- Cd1 H5 K2 Rb1 (I4/mcm): r2SCAN average Bader charge of Rb 0.80 e, average Bader charge of K 0.80 e, average Bader charge of Cd 0.49 e, average Bader charge of H -0.58 e
- Al1 C2 Ti4 Zn1 (P6̄m2): r2SCAN average Bader charge of Ti 1.47 e, average Bader charge of Zn -0.89 e, average Bader charge of Al -0.83 e, average Bader charge of C -2.07 e
- As2 Ni3 Se2 (C2/m): r2SCAN average Bader charge of Ni 0.28 e, average Bader charge of As -0.08 e, average Bader charge of Se -0.33 e
- Hf2 Pd4 Sb4 Ti1 (I4̄2m): r2SCAN average Bader charge of Hf 1.74 e, average Bader charge of Ti 1.50 e, average Bader charge of Pd -1.04 e, average Bader charge of Sb -0.21 e